First-principles data

| Compound | Space group | Case | Functional | Remark | Result |
|---|---|---|---|---|---|
| Rh4ZrSc5 | P4/mmm | (110) surface, thickness t = 4.5 Å | DFT (LDA) | - | density of states within about 0.2 eV of the Fermi level 0.585 states/eV per atom |
| Bi3La | I4/mmm | - | r2SCAN+SOC | - | density of states within about 0.2 eV of the Fermi level 0.683 states/eV per atom; mean Fermi velocity 5.262 10⁵ m/s |
| Ru2PtAg | R3m | (11-20) surface, 4.1 Å film | DFT (r2SCAN) | - | density of states within about 0.2 eV of the Fermi level 1.323 states/eV per atom |
| InLa2 | Pnma | (001) surface, thickness t = 19.5 Å | BLYP | doubtful: the cells may differ in a second way, such as a distortion that only some of them made, so their differences needn't come from the stated change | density of states within about 0.2 eV of the Fermi level 1.180 states/eV per atom |
| Ti2IrGe2 | P4/mnc | (100) surface, 9.6 Å film | hybrid DFT (HSE06) | - | density of states within about 0.2 eV of the Fermi level 0.315 states/eV per atom |
| GaAuHf4N2 | P-6m2 | (11-20) surface, thickness t = 4.8 Å | DFT-PBEsol | doubtful: the k-mesh, or the interpolation on it, may be too coarse | density of states within about 0.2 eV of the Fermi level 0.592 states/eV per atom |
| NiCoFe3 | R3m | (11-20) surface, thickness t = 7.4 Å | DFT-PBEsol | not the ground state | density of states within about 0.2 eV of the Fermi level 1.055 states/eV per atom; spin polarisation near the Fermi level -60.89 %; largest spin moment on one atom 2.932 μB |
| GaInIr2 | P4/mmm | (110) surface, thickness t = 8.4 Å | hybrid DFT (HSE06) | - | density of states within about 0.2 eV of the Fermi level 0.509 states/eV per atom |
| Sc2MgB6 | P6/mmm | - | vdW-DF-cx | - | density of states within about 0.2 eV of the Fermi level 0.233 states/eV per atom |
| RhFe4Zr5 | P4/mmm | (110) surface, thickness t = 6.7 Å | DFT-PBEsol | - | density of states within about 0.2 eV of the Fermi level 1.177 states/eV per atom; spin polarisation near the Fermi level -37.02 %; largest spin moment on one atom 1.476 μB |
| MgCu2Zn4 | R-3m | (0001) surface, 6.2 Å film | r2SCAN+D3(BJ)-ATM | doubtful | density of states within about 0.2 eV of the Fermi level 0.365 states/eV per atom |
| TaHfS2Se2 | C2/m | - | HSE06+D3(BJ) | - | density of states within about 0.2 eV of the Fermi level 0.303 states/eV per atom |
| V3Ag2S6Se | P-62m | (10-10) surface, thickness t = 14.1 Å | MS-PBEl | - | density of states within about 0.2 eV of the Fermi level 0.261 states/eV per atom |
| Bi2Sn3PdSr3 | - | slab cut parallel to the (10-10) plane, around 14 Å in thickness, indices relative to the ordered structure's axes | mBEEF | - | density of states within about 0.2 eV of the Fermi level 0.325 states/eV per atom |
| HfNb2VN4 | P3m1 | (11-20) surface, 5.9 Å film | hybrid DFT (HSE06) | - | density of states within about 0.2 eV of the Fermi level 0.218 states/eV per atom; spin polarisation near the Fermi level -16.46 %; largest spin moment on one atom 1.148 μB |
| Co3Ta | P6_3/mmc | (0001) surface, thickness t = 10.3 Å | DFT (r2SCAN) | - | density of states within about 0.2 eV of the Fermi level 0.433 states/eV per atom; spin polarisation near the Fermi level -52.24 %; largest spin moment on one atom 1.414 μB |